Computed values

When the (110) surface of β-PtI2 (P21/c) (10.3 Å film) is calculated with HSE06@PBE, the calculated smallest direct gap is 0.988 eV.

When the (010) surface of Ge5Si (Imm2) (18.2 Å film, hydrogen-capped) is calculated with HSE03, the calculated smallest direct gap is 1.314 eV.